compound & space group & system & theory & atomic volume [Å3/atom] \\
\hline
S4 V1 W1 & No. 65 & - & DFT-PBE & 18 \\
FeCoNi$_2$ & Pmm2 & +0.5% axial strain in the [001] direction & DFT (LDA) & 10 \\
Mo$_3$NbO$_8$ & P2/m & - & DFT-r2SCAN & 12 \\
HfZrSe4 & P-4m2 & - & r2SCAN+D3(BJ)+SOC & 24 \\